Simulation summary

[r2SCAN] amorphous mixed oxide of indium, gallium and zinc in the atomic proportions 10:1:1, O atom (bonded to 4 In; 3.35 Å from the defect) at an O vacancy (charge +2; the missing O was bonded to 4 In; nearest metals In at 2.1 Å, In at 2.2 Å, In at 2.5 Å, In at 2.7 Å and In at 3.0 Å) (remark: not checked against measurements; a learned potential made the glass; includes a lasting rearrangement of the glass; without the cell's charged background, about 0.2 eV higher per unit of positive charge; with the core hole its sign may differ): O 1s BE shift (initial state only) vs. mean O BE of the defect-free film = 0.82 eV, O 1s binding energy shift in the initial-state approximation, relative to the same atom without the defect = 0.32 eV
[r2SCAN] amorphous mixed oxide of indium, gallium and zinc in the atomic proportions 2:3:1, O atom (bonded to 2 In, 1 Ga and 1 Zn; 3.10 Å from the defect) at an O vacancy (charge +2; the missing O was bonded to 2 In and 2 Ga; nearest metals Ga at 2.4 Å, In at 2.5 Å, Ga at 2.6 Å, In at 2.9 Å and In at 3.6 Å) (remark: not checked against measurements; a learned potential made the glass; without the cell's charged background, about 0.2 eV higher per unit of positive charge; with the core hole its sign may differ): O 1s BE shift (initial state only) vs. mean O BE of the defect-free film = -0.44 eV, O 1s binding energy shift in the initial-state approximation, relative to the same atom without the defect = 0.24 eV
[r2SCAN] amorphous ternary oxide containing gallium and zinc in a mole ratio of 1 to 1, O atom (bonded to 1 Ga and 2 Zn; 3.45 Å from the defect) at an O vacancy (charge +2; the missing O was bonded to 2 Ga and 1 Zn; nearest metals Zn at 2.0 Å, Ga at 2.2 Å, Ga at 2.9 Å, Zn at 3.3 Å and Ga at 3.5 Å) (remark: not checked against measurements; a learned potential made the glass; without the cell's charged background, about 0.2 eV higher per unit of positive charge; with the core hole its sign may differ): O 1s BE shift (initial state only) vs. mean O BE of the defect-free film = -0.62 eV, O 1s binding energy shift in the initial-state approximation, relative to the same atom without the defect = -0.22 eV
[r2SCAN] amorphous ternary oxide containing indium and zinc in a mole ratio of 5 to 1, O atom (neighbours In at 2.07 Å (which has 5 O), In at 2.09 Å (5 O), In at 2.12 Å (5 O)), defect-free, quenched sample 7 (remark: not checked against measurements; a learned potential made the glass): O 1s BE shift (initial state only) vs. mean O BE of the defect-free film = 0.07 eV
[r2SCAN] amorphous ternary oxide containing indium and gallium in a mole ratio of 1 to 5, O atom (bonded to 1 In and 2 Ga; 2.34 Å from the defect) at interstitial H (charge +1; as a hydroxyl; nearest metals Ga at 2.4 Å, Ga at 2.5 Å, Ga at 2.6 Å, Ga at 3.0 Å and Ga at 3.4 Å) (remark: not checked against measurements; a learned potential made the glass; without the cell's charged background, about 0.2 eV higher per unit of positive charge; with the core hole its sign may differ): O 1s BE shift (initial state only) vs. mean O BE of the defect-free film = 0.08 eV, O 1s binding energy shift in the initial-state approximation, relative to the same atom without the defect = 0.05 eV
[r2SCAN] amorphous ternary oxide containing gallium and zinc in a mole ratio of 5 to 1, O atom (bonded to 3 Ga; 3.41 Å from the defect) at an O vacancy (charge 0; the missing O was bonded to 3 Ga; nearest metals Ga at 1.5 Å, Ga at 1.6 Å, Ga at 2.8 Å, Ga at 3.1 Å and Ga at 3.7 Å) (remark: not checked against measurements; a learned potential made the glass; with the core hole its sign may differ): O 1s BE shift (initial state only) vs. mean O BE of the defect-free film = 0.11 eV, O 1s binding energy shift in the initial-state approximation, relative to the same atom without the defect = 0.08 eV
[r2SCAN] amorphous In-Zn oxide (In:Zn = 1:1), O atom (bonded to 4 In; 3.68 Å from the defect) at an O vacancy holding two H (charge +2; as one H on metal and a hydroxyl; the missing O was bonded to 3 In; nearest metals In at 1.9 Å, In at 2.3 Å, In at 2.7 Å, Zn at 3.3 Å and Zn at 3.4 Å) (remark: not checked against measurements; a learned potential made the glass; includes a lasting rearrangement of the glass; without the cell's charged background, about 0.2 eV higher per unit of positive charge; with the core hole its sign may differ): O 1s BE shift (initial state only) vs. mean O BE of the defect-free film = 0.33 eV, O 1s binding energy shift in the initial-state approximation, relative to the same atom without the defect = 0.07 eV
[r2SCAN] amorphous In-Ga-Zn oxide (In:Ga:Zn = 5:1:3), O atom (bonded to 2 In, 1 Ga and 1 Zn; 3.59 Å from the defect) at an O vacancy holding one H (charge -1; as H on metal; the missing O was bonded to 3 In and 1 Zn; nearest metals In at 1.6 Å, In at 2.0 Å, Zn at 2.1 Å, In at 2.7 Å and In at 3.4 Å) (remark: not checked against measurements; a learned potential made the glass; it may ionize in a larger cell; metals trap two of the electrons, and in HSE06 such forms are almost never as stable as charge +1; without the cell's charged background, about 0.2 eV higher per unit of positive charge; with the core hole its sign may differ): O 1s BE shift (initial state only) vs. mean O BE of the defect-free film = -0.07 eV, O 1s binding energy shift in the initial-state approximation, relative to the same atom without the defect = -0.04 eV
[r2SCAN] amorphous mixed oxide of indium, gallium and zinc in the atomic proportions 3:2:1, O atom (bonded to 3 In and 1 Ga; 2.93 Å from the defect) at an O vacancy (charge 0; the missing O was bonded to 1 In and 2 Ga; nearest metals In at 1.7 Å, Ga at 1.8 Å, Ga at 2.6 Å, Ga at 3.1 Å and In at 3.8 Å) (remark: not checked against measurements; a learned potential made the glass; with the core hole its sign may differ): O 1s BE shift (initial state only) vs. mean O BE of the defect-free film = 0.43 eV, O 1s binding energy shift in the initial-state approximation, relative to the same atom without the defect = -0.15 eV
[r2SCAN] amorphous InGaZnO4 generated with a cooling rate of 270 K/ps, O atom (bonded to 2 Ga and 2 Zn; 3.54 Å from the defect) at an O vacancy with one H 3.0 Å away (charge -1; as H on metal; the missing O was bonded to 1 In, 1 Ga and 1 Zn; the metals nearest to the vacant site are Zn at 1.6 Å, In at 2.0 Å, Ga at 2.5 Å, Zn at 3.1 Å and Zn at 3.5 Å) (remark: not checked against measurements; a learned potential made the glass; it may ionize in a larger cell; metals trap two of the electrons, and in HSE06 such forms are almost never as stable as charge +1; includes a lasting rearrangement of the glass; without the cell's charged background, about 0.2 eV higher per unit of positive charge; with the core hole its sign may differ): O 1s BE shift (initial state only) vs. mean O BE of the defect-free film = 0.35 eV, O 1s binding energy shift in the initial-state approximation, relative to the same atom without the defect = -0.04 eV
[r2SCAN] amorphous mixed oxide of indium, gallium and zinc in the atomic proportions 1:4:1, O atom (bonded to 2 Ga and 1 Zn; 3.05 Å from the defect) at an O vacancy holding one H (charge -1; as H on metal; the missing O was bonded to 1 In, 2 Ga and 1 Zn; nearest metals Zn at 2.1 Å, In at 2.2 Å, Ga at 2.2 Å, Ga at 2.8 Å and Zn at 3.1 Å) (remark: not checked against measurements; a learned potential made the glass; it may ionize in a larger cell; metals trap two of the electrons, and in HSE06 such forms are almost never as stable as charge +1; without the cell's charged background, about 0.2 eV higher per unit of positive charge; with the core hole its sign may differ): O 1s BE shift (initial state only) vs. mean O BE of the defect-free film = -0.27 eV, O 1s binding energy shift in the initial-state approximation, relative to the same atom without the defect = 0.14 eV
[r2SCAN] amorphous ternary oxide containing indium and zinc in a mole ratio of 2 to 1, O atom (bonded to 4 Zn; 2.40 Å from the defect) at interstitial H (charge +1; as a hydroxyl; nearest metals Zn at 2.4 Å, In at 2.5 Å, Zn at 2.5 Å, In at 2.9 Å and Zn at 3.1 Å) (remark: not checked against measurements; a learned potential made the glass; without the cell's charged background, about 0.2 eV higher per unit of positive charge; with the core hole its sign may differ): O 1s BE shift (initial state only) vs. mean O BE of the defect-free film = -0.05 eV, O 1s binding energy shift in the initial-state approximation, relative to the same atom without the defect = 0.06 eV